DFT results

Crystal  Space group  Functional  r2SCAN square-wire resistivity ρ (w = 8 nm, T = 300 K, any SOC correction included) [uOhm cm]  r2SCAN Drude scattering time τ of electrons at 300 K, including any SOC correction [fs]  Ziman resistivity ρe-ph at T = 77 K (r²SCAN plus SOC correction, if any) [uOhm cm]  r2SCAN plasma energy including any spin-orbit correction [eV]  r2SCAN phonon-limited temperature coefficient of resistivity α at 300 K with any correction for spin-orbit coupling [% per K]  Resistivity anisotropy ρ_max/ρ_min (r2SCAN, with any spin-orbit correction)
Ti2B2C  R-3m, #166  DFT-r2SCAN  35.9  42.5  0.24  3.68  0.553  1.01